Calculated properties

Formula  Space group  Method  Result  measured
K₂NiBr₃Cl  Immm  r2SCAN linear response, Monte Carlo  antiferromagnetic ordering temperature T_N from linear-response exchange parameters 230 K  -
Mg₇Zr₂S₁₁  C2/m  HSE  calculated smallest valence-to-conduction band separation at the same k-point 2.44 eV  -
CdSnSCl₂  Cmcm  HSE  calculated smallest valence-to-conduction band separation at the same k-point 3.35 eV  -
NiCoFe₂Se₈  P2₁/c  r2SCAN+rVV10  net magnetic moment μ 0.00 μB per atom  -
Li₄SiO₄  R3m  a learned potential, on a structure that the potential relaxed and DFT didn't  MLIP-relaxed volume (no DFT relaxation) 8.74 Å³/atom; MLIP formation energy (MLIP-relaxed structure, no DFT relaxation) -2.494 eV per atom; MLIP energy above competing phases (MLIP-relaxed structure, no DFT relaxation) 187 meV/atom  Li4SiO4 (P21/m): formation enthalpy = -543.2 kcal/mol (single crystal, 298 K)
Cs₇Cu₂Bi₃  R-3m  r²SCAN  ΔE_f -0.38 eV per atom  -
UHfTa2C4  P63/mmc  GGA-PBE  net magnetic moment μ 0.09 μB per atom  -
CaCeV₂O₈  I-4m2  HSE  calculated smallest valence-to-conduction band separation at the same k-point 3.24 eV  -